DFT results

H-terminated Si(100)-(2×1) (one H per dimer atom), surface Si atom (bonded to 3 Si, and to Al of the adsorbate; 0.1 Å above the adsorbate-free surface's top heavy atom) beside the adsorbed product of the step Si-H* + AlEt3 → Si-AlEt2* + C2H6, adsorbed at a surface density of 0.85 × 10¹⁴ per cm² / HSE06 ΔSCF on r2SCAN+rVV10 geometries (remark: its lab check passed, but had no case like this; the product may have lower forms) / Si 2p3/2 core-electron binding energy (CEBE) from the adsorbate-free substrate's vacuum level on a scale anchored to one measured line 103.73 eV / Si 2p3/2 binding energy shift relative to the substrate peak -0.18 eV